Calculated properties

DFT (r2SCAN) gives Ta3Mo2Au (space group P4/mmm) an elastic tensor component C<sub>11</sub> of 349 GPa, an elastic tensor component C<sub>12</sub> of 179 GPa, an elastic tensor component C<sub>13</sub> of 165 GPa, an elastic tensor component C<sub>33</sub> of 308 GPa, an elastic tensor component C<sub>44</sub> of 55.1 GPa and an elastic tensor component C<sub>66</sub> of 47.8 GPa.
r2SCAN shifted to the HSE06 gap gives monoclinic Na<sub>2</sub>Pb<sub>3</sub>HfS<sub>6</sub> (space group C2/m) a computed absorption threshold measured from the band-gap energy of 0.51 eV, a photon energy hν at the 10 per micron onset of direct absorption of 3.07 eV, an α<sub>dir</sub>(589 nm) of 0.00 per μm and an ideal solar cell efficiency for a 0.5 μm thick absorber with direct absorption only of 9.9 %.
DFT (r2SCAN) gives hexagonal ScAuGa (space group P-62m) an elastic tensor component C<sub>11</sub> of 204 GPa, an elastic tensor component C<sub>12</sub> of 75.7 GPa, an elastic tensor component C<sub>13</sub> of 88.0 GPa, an elastic tensor component C<sub>33</sub> of 141 GPa and an elastic tensor component C<sub>44</sub> of 75.7 GPa.
r2SCAN+rVV10 gives C24H22K2O12P4 (space group P-1) an average QTAIM atomic volume of K of 19.6 Å3, an average QTAIM atomic volume of H of 4.8 Å3, an average QTAIM atomic volume of C of 11.5 Å3, an average QTAIM atomic volume of P of 3.5 Å3 and an average QTAIM atomic volume of O of 17.8 Å3.
r2SCAN+rVV10 predicts that C6H10Cl2Cu2N2O2 (space group C2/c) has a Cu NQCC (absolute value) of 28.3 MHz, a highest NQR transition frequency for Cu of 14.5 MHz, an electric field gradient V<sub>zz</sub> at O of -3.66 ×10²¹ V/m², an electric field gradient asymmetry η at the oxygen nucleus of 0.24, an O NQCC (absolute value) of 2.26 MHz and a highest NQR transition frequency for O of 0.672 MHz.
r2SCAN+U predicts that Co2Mn3Fe(PO4)6 (space group P1) has a hole effective mass at 12° from the normal to the ac plane of 1.6 m_e, a hole mass 16° off [11−1] of 6.1 m_e and a hole mass 16° off [101] of 17 m_e.
DFT (r2SCAN) gives NbCoRhGa (space group F-43m) an interband ε<sub>2</sub> at 3 eV of 26 and an interband ε<sub>2</sub> at 5 eV of 11.
DFT (r2SCAN) predicts that NbMo14Al (space group Cmmm) has a 4d-projected electron count per Nb site in the occupied bands of 4.2, an occupied Nb 4d band center relative to the Fermi level of -2.55 eV, a 4d-projected electron count per Mo site in the occupied bands of 5.2, an occupied Mo 4d band center relative to the Fermi level of -2.75 eV, a 3p-projected electron count per Al site in the occupied bands of 2.3 and an occupied Al 3p band center relative to the Fermi level of -3.13 eV.
DFT (r2SCAN) predicts that rhombohedral SrPdF<sub>6</sub> (space group R-3m) has an elastic tensor component C<sub>11</sub> of 85.0 GPa, an elastic tensor component C<sub>12</sub> of 54.5 GPa, an elastic tensor component C<sub>13</sub> of 42.2 GPa, an elastic tensor component C<sub>33</sub> of 152 GPa, an elastic tensor component C<sub>44</sub> of 30.5 GPa and an elastic tensor component C<sub>14</sub> of -1.1 GPa.
r2SCAN+rVV10 predicts that orthorhombic CsMnThS<sub>3</sub> (space group Cmcm) has a computed VBM–CBM gap of 0.00 eV.
DFT (r2SCAN) predicts that monoclinic Ca<sub>2</sub>OsIO<sub>6</sub> (space group C2/m) has a m<sub>e</sub>* (DOS) of 1.9 m_e, a conduction band effective density of states N<sub>c</sub> at 300 K of 6.3e+19 cm^-3, a spacing of the two lowest conduction bands in the spin channel of the CBM of 0.46 eV, a hole effective mass m<sub>p</sub>* of 2.2 m_e, a hole density-of-states effective mass of 5.3 m_e and an effective valence band density of states (300 K) of 3.1e+20 cm^-3.
DFT (r2SCAN) predicts that cubic LaScAgAl (space group F-43m) has a plasma energy of 2.61 eV, a v<sub>F</sub>,rms of 2.79 ×10⁵ m/s and a ρ<sub>0</sub> × λ of 21.9 ×10⁻¹⁶ Ω m².
DFT (r2SCAN) predicts that orthorhombic La<sub>2</sub>Mg<sub>4</sub>IrPd (space group Amm2) has an electric field gradient V<sub>zz</sub> at Pd of 11.3 ×10²¹ V/m², an electric field gradient asymmetry η at the palladium nucleus of 0.68, a Pd NQCC (absolute value) of 181 MHz and a highest NQR transition frequency for Pd of 50.5 MHz.
DFT (r2SCAN) gives rhombohedral Ta<sub>2</sub>NbFe<sub>9</sub> (space group R-3m) a shear modulus of 81.1 GPa, a tensile modulus of 212 GPa, a Poisson ratio of 0.31, a crystallographic density D<sub>x</sub> of 10.1 g/cc, a bulk modulus of 181 GPa and a universal anisotropy factor A<sub>U</sub> of 0.22.
DFT (r2SCAN) gives orthorhombic Mg<sub>3</sub>ZrAu<sub>2</sub> (space group Pmc2<sub>1</sub>) a mean atomic volume of 19.2 Å3/atom.
r2SCAN with spin–orbit coupling predicts that orthorhombic Fe<sub>3</sub>NiN (space group Cmcm) has a m<sub>orb</sub>(Ni) for M ∥ c of 0.069 μB, a m<sub>orb</sub>(N) for M ∥ c of 0.004 μB, a μ<sub>orb</sub> of Ni (spins ∥ a) of 0.060 μB and a μ<sub>orb</sub> of N (spins ∥ a) of 0.002 μB.